Calculated properties

RbYCuSe₃ in P2₁/m
functional: HSE06 hybrid DFT
calculated bandgap energy: 0.00 eV

Ca₈In₂Al in Immm
functional: r2SCAN meta-GGA
logarithmic derivative of the magnetic moment with respect to volume: -1.71
bulk modulus under hydrostatic loading: 27.5 GPa

post-perovskite calcium ruthenium trioxide
functional: r2SCAN meta-GGA
electric field gradient (EFG) V_zz at calcium nuclei: 0.191 ×10²¹ V/m²
Ca quadrupolar asymmetry parameter η_Q: 0.67
magnitude of C_Q(Ca): 0.189 MHz
Ca NQR frequency ν_NQR (highest line): 0.039 MHz
electric field gradient (EFG) V_zz at ruthenium nuclei: 12.9 ×10²¹ V/m²
Ru quadrupolar asymmetry parameter η_Q: 0.05

SrMg₂GaSi in I4mm
functional: r2SCAN meta-GGA
partial DOS of Sr 4d states at E_F per eV and Sr atom: 0.26
partial DOS of Ga 4s states at E_F per eV and Ga atom: 0.020
partial DOS of Ga 4p states at E_F per eV and Ga atom: 0.60
partial DOS of Si 3p states at E_F per eV and Si atom: 0.20

SrRhPb in C2/m
functional: r2SCAN meta-GGA
real part of the dielectric constant at a wavelength of 633 nm: -4.6
imaginary part of the dielectric function at 633 nm: 16

Mn₂AlSi in I4/mmm
functional: r2SCAN meta-GGA
largest spin magnetic moment in an atom-centered sphere: 2.98 Bohr magnetons

Cs₂Zn₂S₃ in C2/m
functional: r2SCAN+rVV10
E_above_hull: 53 meV per atom
energy of cohesion: 3.19 eV atom⁻¹
theoretical density: 4.36 g/cm^3

KSi₂N₃ in Cmc2₁
functional: r2SCAN meta-GGA
Si–N nearest-neighbor distance: 1.66 angstrom
K–N nearest-neighbor distance: 2.68 angstrom

bismuth antimonide (BiSb) in Imm2
functional: r2SCAN+rVV10
electric field gradient (EFG) V_zz at bismuth nuclei: 9.80 ×10²¹ V/m²
Bi quadrupolar asymmetry parameter η_Q: 0.61
magnitude of C_Q(Bi): 100 MHz
Bi NQR frequency ν_NQR (highest line): 16.2 MHz
electric field gradient (EFG) V_zz at antimony nuclei: 5.02 ×10²¹ V/m²
Sb quadrupolar asymmetry parameter η_Q: 0.30

Hf₃Zn₂Ga₄ in C2/m
functional: r2SCAN meta-GGA
g(E_F): 0.20 per eV per atom

C₄H₂ClF₆N₃O in P-1
functional: r2SCAN+rVV10
Bader partial charge averaged over C sites: 1.50 e
Bader partial charge averaged over H sites: 0.56 e
Bader partial charge averaged over O sites: -0.77 e
Bader partial charge averaged over N sites: -0.74 e
Bader partial charge averaged over Cl sites: -0.14 e
Bader partial charge averaged over F sites: -0.67 e

Cs₂SiH₅F in I4mm
functional: r2SCAN meta-GGA
number of electrons in occupied 2p states per F atom: 5.7
band center ε_2p − E_VBM of occupied F states: -4.63 eV

La₂GaAl₂Ge in P-6m2
functional: r2SCAN meta-GGA
shear elastic modulus: 55.4 GPa
elastic modulus (E): 133 GPa
Poisson's ratio (μ): 0.20
theoretical density: 5.44 g/cm^3
bulk modulus under hydrostatic loading: 71.0 GPa
universal anisotropy index A^U: 0.19

Y₂RhAgC in P4/mmm
functional: r2SCAN meta-GGA
number of electrons in occupied 4d states per Y atom: 2.0
E_F-referenced center of mass of the occupied Y 4d partial DOS: -2.48 eV
number of electrons in occupied 4d states per Rh atom: 8.0
E_F-referenced center of mass of the occupied Rh 4d partial DOS: -3.15 eV
number of electrons in occupied 4d states per Ag atom: 9.8
E_F-referenced center of mass of the occupied Ag 4d partial DOS: -5.15 eV

SrMg2Pt4Ge4 in I-42m
functional: r2SCAN meta-GGA
R(450 nm): 42 %
R(550 nm): 49 %
R(633 nm): 49 %
R(650 nm): 49 %

Mg4Mn9O13 in R3m
functional: r2SCAN+U shifted to the HSE06 gap
direct absorption edge (α = 1 μm⁻¹): 4.02 eV
calculated onset–gap separation (E_onset − E_gap): 0.79 eV
direct absorption edge (α = 10 μm⁻¹): 4.88 eV
α_direct at λ = 589 nm: 0.00 per μm
ideal PCE at 0.5 μm absorber thickness (direct transitions only): 0.2 %